DFT results

Mo2Os2Ir5Pt (C2/m) by r²SCAN => calculated density 19.91 g/cm³, energy above the lowest-energy combination of other phases 67 meV/atom, atomisation energy per atom 7.10 eV/atom, electronic density of states at the Fermi level N(EF) 0.68 per eV per atom
Hg2GeTe2Se2 (C2) by r²SCAN+rVV10 => calculated density 7.11 g/cm³, energy above the lowest-energy combination of other phases 28 meV/atom, atomisation energy per atom 2.47 eV/atom
Rb2CaO2 (I-42d) by r²SCAN => calculated density 3.90 g/cm³, energy above the lowest-energy combination of other phases 102 meV/atom, atomisation energy per atom 3.67 eV/atom
NaLiZr4N6 (P3112) by r²SCAN => calculated density 5.49 g/cm³, energy above the lowest-energy combination of other phases 46 meV/atom, atomisation energy per atom 6.11 eV/atom
Ta6C5 (C2/m) by r²SCAN => calculated density 14.46 g/cm³, energy above the lowest-energy combination of other phases -10 meV/atom, atomisation energy per atom 8.48 eV/atom, electronic density of states at the Fermi level N(EF) 0.30 per eV per atom
HfCo4Si2 (P42/mnm) by r²SCAN => calculated density 8.97 g/cm³, energy above the lowest-energy combination of other phases 79 meV/atom, atomisation energy per atom 5.40 eV/atom, electronic density of states at the Fermi level N(EF) 0.71 per eV per atom
Ni8P (Cmmm) by LDA => calculated density 8.87 g/cm³, electronic density of states at the Fermi level N(EF) 1.55 per eV per atom
Lu6Zr21C26 (I4mm) by r²SCAN => calculated density 7.56 g/cm³, energy above the lowest-energy combination of other phases 28 meV/atom, atomisation energy per atom 7.35 eV/atom, electronic density of states at the Fermi level N(EF) 0.23 per eV per atom